DFT results

LiSnGaF6 (space group P312)
functional: DFT (PBEsol)
wavenumber of the lowest-lying optical phonon at the Brillouin zone centre (negative if imaginary): 87.35 cm⁻¹
relative permittivity ε_r (electronic contribution, averaged over directions): 2.827
long-wavelength index of refraction (isotropic average): 1.681
n_e − n_o: 0.032

SrNiBr6 (space group R-3m), on the lattice of RaNiBr6
functional: PBEsol+DMFT
max. long-lived d moment (PM state): 0.058 μB
largest equal-time local magnetic moment of any d shell: 1.072 μB
QP mass enhancement: 1.096

MgCd₂Zn₃Se₆ (space group Cm)
functional: r2SCAN+D3(BJ)-ATM
E_f: -0.88 eV/atom

BaSnS₂ (space group Pm)
functional: PBEsol+D3
E_f: -1.59 eV/atom

ScGa₂AlN₄ (space group Amm2), +1.5% uniaxial strain along [100]
functional: WC
V/N: 12.2 A^3/atom

Cu₂MnSiSe₄ (space group I4̄2m), -0.8% biaxial strain in the (001) plane
functional: PBEsol+DMFT
max. long-lived d moment (PM state): 4.816 μB
largest equal-time local magnetic moment of any d shell: 4.836 μB

chalcopyrite MgGeP₂
functional: SCAN0
theoretical direct band gap: 2.901 eV
measured: MgGeP2 (sphalerite, F-43m): band gap 2.0 eV

Hf₃Ni₂Ga (space group P4/mmm)
functional: BEEF-vdW
density of electronic states g(E) within roughly 0.2 eV on either side of the Fermi level: 0.802 states/eV per atom

CaIn₂SiGe (space group C2/m)
functional: PET-MAD-S 1.6 (machine-learned potential)
V/N: 24.9 A^3/atom

Ca2Rh3Ni (space group R-3m), -2% uniaxial strain along [1-100]
functional: HSE06 hybrid DFT
V/N: 16.8 A^3/atom

Rb₂TeO₃ (space group P321), +1.5% biaxial strain in the (0001) plane, other dimensions held
functional: DFT (PBEsol)
strain energy: 1.923 meV per atom
average in-plane stress (σ_xx + σ_yy)/2 (tensile > 0): 0.872 GPa

IrB₂ (space group Pmmn)
functional: DFT (PBEsol)
bulk modulus: 295 GPa

γ'-MoC (space group P63/mmc), at 12 GPa
functional: r2SCAN meta-GGA
V/N: 10.1 A^3/atom

Ti6N (space group P-31m)
functional: PET-OMat-S (machine-learned potential)
E_f: -0.57 eV/atom

ZrTa₃Ga₂ (space group Fmm2)
functional: SOGGA
E_f: -0.35 eV/atom

Mn₄Zn₃GaPb₄ (space group Amm2)
functional: HSE06 hybrid DFT
remark: not the ground state
V/N: 21.3 A^3/atom

BaGeO3 (space group R-3), +1% biaxial strain in the (11-20) plane
functional: HISS
theoretical direct band gap: 6.178 eV

KRb₃AuICl₂ (space group Pm)
functional: CAM-B3LYP
V/N: 41.1 A^3/atom

ScSi₂ (space group Cmcm)
functional: HSEsol
theoretical band gap: 0.00 eV

Cu₃AsS₄ (space group P4̄3m), +2.4% biaxial strain in the (001) plane
functional: PET-OMAD-S (machine-learned potential)
remark: without LO-TO splitting
highest-frequency Γ mode without LO–TO splitting: 315 cm⁻¹

Co₂AlSi (space group Fm3̄m)
functional: r2SCAN+SOC
magnetic moment: 0.31 μ_B/atom

AlB (space group R3̄m)
functional: DFT (PBEsol)
remark: without LO-TO splitting
highest-frequency Γ mode without LO–TO splitting: 997 cm⁻¹

TaW₆ (space group R3̄m)
functional: HSE06 hybrid DFT
remark: without LO-TO splitting
highest-frequency Γ mode without LO–TO splitting: 206 cm⁻¹

FrAu₃Se₂ (space group C2/m)
functional: PET-MAD-S 1.6+D3(BJ) (machine-learned potential)
remark: doubtful: it relaxed to a cell whose proportions differ from the given one's by over 8%
V/N: 29.9 A^3/atom

Al3NAs2 (space group I-4m2)
functional: DFT (PBEsol)
E_f: -0.50 eV/atom

CsH₂As (space group C2)
functional: HISS+SOC
theoretical direct band gap: 2.918 eV

Na₂Li₂ZrO₄ (space group C2/m)
functional: r2SCAN meta-GGA
average electron effective mass: 0.66 m0

Pt₂Ge₂TeS (space group P2₁)
functional: DFT (PBEsol)
Hill-averaged shear modulus G_H: 71.14 GPa
aggregate Young's modulus Y (VRH): 181.6 GPa
max. Γ phonon freq. (computed cell): 296.7 cm⁻¹
PtGeTe–PtGeS mixing energy (P213 endmembers as reference): 64.89 meV per atom
Poisson's ratio ν_H in the Hill approximation: 0.277
polycrystalline longitudinal sound velocity: 4.732 km s⁻¹

ZrTiPd (space group P4/nmm), +1.6% biaxial strain in the (001) plane
functional: r2SCAN meta-GGA
remark: without LO-TO splitting
highest-frequency Γ mode without LO–TO splitting: 286 cm⁻¹

Ti₄ZnCoN₂ (space group Amm2), +2.4% biaxial strain in the (010) plane
functional: DFT-LDA
theoretical band gap: 0.00 eV

CaGeO₃ perovskite (space group Pnma), -0.5% uniaxial strain along [001]
functional: r2SCAN+D3(BJ)
low-frequency dielectric constant: 17.1
measured: CaGeO3 (perovskite, Pnma): static permittivity 25 (approximate, decompressed high-pressure phase, infrared reflectivity)

MgAl₂O₄ spinel (space group Fd3̄m), +1.6% uniaxial strain along [110], other dimensions held
functional: rigid-ion Morse (force field)
strain energy: 2.525 meV per atom
applied uniaxial stress (σ > 0 for tension): 5.312 GPa